Calculated properties

When CoC4O4·6H2O (P21/c) is calculated with r2SCAN+U+rVV10, the electron density of states mass is 2.9 m_e, the effective density of conduction states at 300 K is 1.3e+20 per cm³, the distance to the next conduction band of its spin is 0.05 eV, the distance to the conduction bottom of the other spin is 0.02 eV, the hole mass is 20 m_e and the hole density of states mass is 11 m_e. We ran r2SCAN+rVV10 on Rb2LiAlSb2 (Ibam) and found that its mean electron mass is 0.72 m_e.